## monoclinic Ba₂PbCeO₆ [P2₁/c]
r²SCAN+rVV10 results
formation energy per atom: -2.76 eV/atom

## CaW$_{2}$B$_{6}$ (calcium tungsten boride) [Immm]
DFT (PBEsol) results
formation energy per atom: -0.39 eV/atom

## Zr-Mn-Al compound ZrMnAl [Amm2]
r²SCAN+rVV10 results
formation energy per atom: -0.42 eV/atom

## CdBe$_{3}$Se$_{4}$ (cadmium beryllium selenide) [R3m]
r2SCAN meta-GGA results
formation energy per atom: -0.80 eV/atom

## arsenic pentaselenide (As$_{2}$Se$_{5}$) [Fdd2]
r2SCAN meta-GGA results
formation energy per atom: -0.07 eV/atom

## InNbO$_{3}$ (indium niobium oxide) [Fd$\bar{3}$m]
HSE06 hybrid DFT results
formation energy per atom: -2.13 eV/atom

## CaIn2F8 [C2/m]
optB86b-vdW results
formation energy per atom: -2.97 eV/atom

## ordered Mg$_{0.2}$Hg$_{0.8}$S [I$\bar{4}$m2]
HSE06 hybrid DFT results
formation energy per atom: -0.51 eV/atom

## SrPrCuSe$_{3}$ (strontium praseodymium copper selenide) [Pnma]
r²SCAN+rVV10 results
formation energy per atom: -1.78 eV/atom

## Hg2CdTe3 [Imm2]
r²SCAN+rVV10 results
formation energy per atom: -0.28 eV/atom

## TaSi (tantalum silicide) [Pnma]
r2SCAN meta-GGA results
formation energy per atom: -0.43 eV/atom

## AuInSe2 [I-42d]
r2SCAN meta-GGA results
formation energy per atom: -0.38 eV/atom